Calculated properties

When Tc on In's site in bixbyite In2O3 [Ia-3] (charge +3, spin 1/2, on the In site with 6 O at a mean 2.19 Å, about C2 symmetry, nucleus: Tc with 6 O at 1.78 to 2.18 Å, part of the defect and with the most spin) is calculated with r2SCAN on HSE06 geometries (remark: transition-metal guests' couplings missed their lab check; the orbital term is left out, and may be large), the isotropic hyperfine coupling constant a_iso of ⁹⁹Tc is -327 MHz and the technetium-99 anisotropic hyperfine coupling b (A∥ = a + 2b) is -123 MHz.